aqueous [Ti(C2O4)2(H2O)3], pentagonal bipyramidal, singlet, ligand bound by 4 carboxyl O; ligand, in any protonation state: oxalate
functional: B3LYP-D4/C-PCM with no outer waters
bond distance from titanium to the nearest carboxyl oxygen of the ligand: 1.907 angstrom
d_max(Ti–O_carboxyl): 2.045 angstrom
min. Ti–water bond length: 2.087 angstrom
d_max(Ti–OH2): 2.153 angstrom

aqueous oxidation of the Si-Si bond of SiH(SiH3)(OH)-SiH3 (a silicon cluster model) by H2O2 with F⁻, 3 additional explicit water molecules, 1 M preassociated etchant, stepwise oxidation
functional: ωB97M-V/C-PCM//B3LYP-D4
remark: this method missed its lab check; the change with temperature is unreliable
log10 of the reaction rate per bond in 1/s from the Eyring equation at 80 °C with the preassociated etchant complex at 1 M: 1.6

a Si dangling bond (backed by one Ge, one O and one Si) near the interface of HfO2/SiO2 on Si0.5Ge0.5(001) strained to Si, 0.4 Å into the Si0.5Ge0.5 from interface 4, the lower (001) face of Si0.5Ge0.5 against SiO2, total charge 0, reaction: among the atoms of Si• + HF, a step that breaks Hf-F and forms Si-F
functional: RPBE
remark: one path at one site in one model; the reactants have a lower arrangement; not checked against measurements
initial-state energy relative to the isolated neutral dangling bond and gas-phase HF: -1.41 eV

amorphous In-Zn oxide (In:Zn = 1:1), O atom (bonded to 1 In and 2 Zn; 1.69 Å from the defect) at interstitial H (charge +1; as a hydroxyl; nearest metals Zn at 2.5 Å, Zn at 2.5 Å, In at 2.6 Å, Zn at 2.9 Å and Zn at 2.9 Å)
functional: r²SCAN
remark: such values missed their lab check; a learned potential made the glass
¹⁷O quadrupolar coupling constant C_Q: 3.22 MHz
electric-field-gradient (EFG) asymmetry η: 0.75

(111)-oriented copper with 4.6 × 10¹⁴ fluorine atoms/cm² added to its bare surface, recoil ejection of Cu from the surface, outward normal recoil of Cu (9 Cu-Cu, 1 Cu-F surface bonds, depth 1.45 Å below the top atom), cell area 0.66 nm², 0 K
functional: r²SCAN
mean length of its Cu-Cu bonds to the surface before the kick: 2.52 angstrom
interatomic distance in the Cu–F bond to the surface before momentum transfer: 2.09 angstrom
pre-kick Bader charge of the kicked Cu: 0.19 e
avg. Bader charge (bonded Cu neighbors, pre-kick): 0.10 e
avg. Bader charge (bonded F neighbors, pre-kick): -0.71 e

alpha-Al2O3 (R-3c), Rh at the Al position, charge -3, spin 1/2, about C1 symmetry, nucleus: O with 3 Al at 1.81 to 1.83 Å and 1 Rh at 2.05 Å, 2.05 Å from the atom with the most spin
functional: PBEsol on HSE06 geometries
remark: this charge is never the stable one
¹⁷O A_iso: -2.82 MHz
¹⁷O dipolar hyperfine coupling T (A∥ = a_iso + 2T): -6.23 MHz
¹⁷O quadrupolar coupling constant CQ: -1.15 MHz
net spin within the atom's Voronoi cell: 0.043 electrons

Mo interstitial in a-GeS2, in the 0 charge state, mean over the most stable site of each cell
functional: PBEsol on r2SCAN geometries
remark: not checked against measurements; a learned potential made the glass; the guest binds to a flaw of the glass in some cells
solution energy relative to bulk Mo: -0.51 eV
solution energy referenced to the isolated Mo atom: -7.63 eV

monoclinic HfO2(-111) hydroxylated to 2.3 terminal OH/nm² and 2.3 bridging OH/nm², reaction O-H* + O-GaMe2* → (O)2GaMe* + CH4 (later ligand exchange; following O-H* + GaMe3 → O-GaMe2* + CH4; the grafted Ga is bonded to one O and one OH of the surface), lateral cell size 1.31 nm²
functional: HSE06-D3(BJ)//r2SCAN+rVV10
calculated thin-slab band gap with surface states for the starting surface: 5.44 eV
slab HOMO energy vs. vacuum before reaction: -7.17 eV
E_LUMO of the slab vs. vacuum (before the step): -1.73 eV
calculated band gap of the thin slab at the transition state (surface states included): 5.21 eV
calculated thin-slab band gap including surface states after the reaction and removal of any gaseous product: 5.51 eV
E_HOMO (slab, vs. vacuum, after reaction, any gas product removed): -7.12 eV

amorphous In-Zn-O with In:Zn = 1:3, Zn atom (bonded to 4 O at 1.95 to 2.03 Å), quenched sample no. 6, free of defects
functional: r²SCAN
remark: such values missed their lab check; a learned potential made the glass
⁶⁷Zn NMR quadrupolar coupling parameter C_Q: -20.5 MHz
electric-field-gradient (EFG) asymmetry η: 0.82

Y adatom on Rh(110)
functional: transition-state theory on RPBE with PBEsol's prefactor
remark: the same calculation in r2SCAN+rVV10 missed its lab check on barriers
adatom hop rate per path along the easy diffusion direction at 25 °C: 3.6e+10 s⁻¹

V2AlC (P63/mmc), Cl trapped at a vacancy of Al, Cl next to 3 V
functional: r²SCAN
partial charge on chlorine from Bader analysis: -0.91 e
volume of the Cl atom's Bader basin: 17.6 Å³

pristine Pt(111), C atom (bonded to 2 O and C) of intact adsorbed acetic acid, areal coverage of 0.94 per square nanometer
functional: RPBE ΔSCF on r2SCAN+rVV10 geometries
remark: not checked against measurements
C 1s binding energy shift with respect to C bound to 2 O and another C in gaseous AcOH (adsorbate-free surface's work function added): -1.90 eV

Mo(110), with half a layer of O in threefold hollows (2×1), one impact of a neutral 50 eV Ar atom, incident along the normal, on a line that passes 0.72 Å from O 1.1 Å above the top and 0.97 Å from Mo 0.1 Å below the top, slab at 0 K
functional: RPBE on r2SCAN geometries
remark: not checked against measurements; one trajectory, not a mean
total-energy difference, final state (relaxed slab, departed species at rest) minus initial state (undisturbed slab, free projectile): 0.52 eV

the aqueous cleavage of the Ti-N bond of TiF3-NHTi(OH)3 (a cluster model of the oxidised surface of a nitride of Ti) by OH⁻, 3 further explicit waters, etchant at 1 mol/L, hydrolysis
functional: PBE0-D3(BJ)/SMD//B3LYP-D4
remark: this method missed its lab check; no saddle was found, so a constrained structure stands in for it; includes the metal's uptake of water; the metal may hold too few waters; forms with a further bridge, which can be much lower, were left out
ΔG(separated reactants → TS) at 25 °C for Ti–N rupture: -102.1 kJ mol⁻¹

a single W adatom on Si(100)-(2×1), with one H on each dimer atom
functional: r2SCAN+rVV10
nearest-neighbor H distance at the saddle point of the minimum-barrier hop: 1.69 angstrom
adatom height at the transition state of the easiest hop, relative to the clean surface's outermost atom: -1.51 angstrom
Bader charge in the transition state (TS) of the easiest hop: 0.56 e
absolute value of the Hirshfeld-projected spin moment on the adatom, easiest-hop TS: 1.16 Bohr magnetons

Ga substituted at the Mo position in non-crystalline Mo2C, sample mean, one value per site
functional: r²SCAN
remark: a learned potential made the glass
Bader partial charge of gallium: 0.05 e
VB(Ga): 13.3 Å³
Ga magmom: 0 Bohr magnetons
distance between Ga and the closest atom: 2.31 angstrom

O2 Ru1 (P42/mnm), V_Ru–B complex
functional: RPBE on rescaled r2SCAN geometries
remark: not checked against measurements; run without spin, though r2SCAN would give the crystal moments
log10 of the vacancy-to-host-atom ratio at which half of the boron is trapped at 100 °C: -31.2
log10 of the vacancy-to-host-atom ratio at which half of the boron is trapped at 400 °C: -17.6
log10 of the vacancy-to-host-atom ratio at which half of the boron is trapped at 800 °C: -11.3

the aqueous cleavage of the Si-O bond of Si(OH)3-OH by acid hydrolysis with H3O⁺, 6 further explicit waters, etchant at 1 mol/L, associative path
functional: r2SCAN-D4/SMD//B3LYP-D4
remark: this method missed its lab check; in ωB97M-V/SMD it lies below a neighboring minimum, so is no barrier from that side; probably too high, as the hydronium must stay beside the bond
relative Gibbs energy of TS1 (Si-O bond forming and H transfer, 25 °C, separated reactants taken as zero): 56.0 kJ mol⁻¹
relative Gibbs energy of TS2 (hydrogen transfer, 25 °C, separated reactants as zero): 50.1 kJ mol⁻¹

amorphous In-Zn-O with In:Zn = 2:1, O atom (neighbours Zn at 2.05 Å (which has 5 O), In at 2.07 Å (5 O), In at 2.20 Å (5 O), In at 2.38 Å (6 O); 3.78 Å from the defect) at an O vacancy (charge 0; the missing O was bonded to 3 In and 1 Zn; nearest metals Zn at 1.8 Å, In at 1.8 Å, In at 2.5 Å, In at 2.7 Å and Zn at 3.8 Å), broadened by 1 eV, energy scale aligned to the experimental peak of ZnO
functional: LAK with a full core hole on r2SCAN geometries
remark: not checked against measurements; a learned potential made the glass
absolute height of the 1st of 2 peaks in the oxygen K-edge absorption spectrum: 0.94 Mb
cross section at the 2nd of 2 maxima in the O K-edge NEXAFS: 0.70 Mb

reaction Al(CH3CH(CH2)CH3)2(dmap)* → Al(CH3CH(CH2)CH3)2* + dmap* on Al/Cu-terminated η2-CuAl(001) (axes b < c < a), dmap: 1-dimethylamino-2-propoxide
functional: rev-vdW-DF2
remark: this method puts whole depositions too far uphill
ΔrE for separately adsorbed species: 0.38 eV

baddeleyite (ZrO2), C at the O position neighboring Sc at the Zr position, charge 0, spin 1/2, on the O site with 3 Zr at a mean 2.09 Å, about C1 symmetry, nucleus: Zr with 6 O at 2.11 to 2.29 Å and 1 C at 2.22 Å, 2.22 Å from the atom with the most spin
functional: DD-PBE0 on HSE06 geometries
remark: this charge is never the stable one; the isotropic part lacks core polarization
⁹¹Zr anisotropic hyperfine coupling constant b (A∥ = a + 2b): -3.65 MHz

amorphous SiO2 with 1.4 free OH per nm², ligand transfer O* + CH3COCl → O-CO(CH3)* + Cl*, which hands Cl to a top Si atom (originally bonded to 4 O), 1.45 nm² cell
functional: HSE06-D3(BJ)//r2SCAN+rVV10
remark: not checked against measurements; a higher saddle may lie on the way; a lower path may exist; one patch of a glass that a learned potential made; the barrier may be largely the molecule's release from another site; the site is in a strained three-membered ring; the surface is metastable, as it has a lower form
ΔE‡ relative to the adsorbed state: 1.85 eV
transition state energy with respect to the separated reactants: 0.91 eV
reverse activation barrier, Ea,rev: 2.54 eV

Si2 W1 (I4/mmm), vacancy-mediated Ca diffusion, occupying the Si lattice site, associated with a missing Si atom
functional: PBEsol on r2SCAN geometries
remark: the same calculation in r2SCAN missed its lab check; may not be converged with the cell's size
diffusion activation energy at constant vacancy concentration: 0.49 eV

Mg1 O2 Zn1 (Pmc21), Y at the Zn position, ordered phase of the alloy, optimal growth conditions for incorporation, chemical potentials of -4.76 eV (Y) and 0 eV (Zn) relative to their elemental references
functional: r2SCAN with HSE06 band edges
remark: the host itself is unstable; the chemical potentials are unsure; not checked against measurements
E_f(q = +1, EF = E_VBM): -1.84 eV
formation energy (EF = Eg/2): 0.09 eV